First-principles data

We ran r²SCAN+U on Ag₄Mn₃O₈ (space group R3̄m) and found that its bulk modulus B0 is 140 GPa.
We ran r2SCAN on BeGeN₂ (space group Pna2₁) and found that its magnetic moment is 0.0 μB/atom.